Simulation summary

crystal; space group; case; theory; remark; result
AgAlGeSe4; I-4; -; HSEsol; -; formation energy -0.57 eV per atom
EuZrNbB6; P6mm; -; r2SCAN; -; magnetic moment 0.00 μB per atom
MgMn6Ga2Sn4; Amm2; -; r2SCAN; -; formation energy -0.11 eV per atom
NiCO3 (nickel(II) carbonate); P6_322, no. 182; -; r2SCAN+U; -; magnetic moment 0.40 μB per atom
Na2AgBi; Cmcm, no. 63; -; HSE06; -; calculated least direct gap 1.02 eV
Sr2SbBr; R-3m, no. 166; -; GW (G0W0 from r2SCAN); -; calculated band gap 2.02 eV
Cu6GaGe; Pmm2, no. 25; -; r2SCAN; -; formation energy -0.04 eV per atom
Cs2KP; P6_3/mmc, no. 194; -; r2SCAN; -; electronic permittivity by r2SCAN 6.60
layered lithium niobite; -; -; HSE06; -; "calculated least direct gap 2.44 eV; density 5.81 g/cm³"
RhTe6Br3; R-3c, no. 167; -; HSE06; -; calculated band gap 1.68 eV
KCrPO4; Pmn2_1, no. 31; -; r2SCAN+U; -; "density 2.90 g/cm³; energy above competing phases 66 meV/atom"
Co3Ni3Pt2; R-3m, no. 166; double counting: fixed, kelvin: 600; PBEsol+DMFT at 600 K with a fixed double counting, paramagnetic; -; "paramagnet's gap by DMFT 0.0 eV; mass enhancement by DMFT 2.4; electronic heat capacity coefficient γ by DMFT, per formula unit 139.4 mJ/(mol K²); paramagnet's largest lasting local moment along one axis by DMFT 1.1 μB; largest instantaneous local moment along one axis by DMFT 1.75 μB"
LaUSe2; R-3m, no. 166; -; PBE; -; "density 8.51 g/cm³; energy above competing phases 65 meV/atom; cohesive energy 5.40 eV/atom; states at Fermi level 1.99 per eV per atom"
Tl3CdSbO5; P-1, no. 2; -; HSE06; -; calculated band gap 2.08 eV
Sr2AlRuO6; Fm-3m, no. 225; -; r2SCAN; -; "density 5.81 g/cm³; energy above competing phases -40 meV/atom"
Sm7Hg6Si2; P2/m, no. 10; -; r2SCAN; "4f moments left out; the magnetic order is undecided"; "largest atomic moment 0.15 μB; magnetisation 0.02 T; size of the spin polarisation at Fermi level 6 %"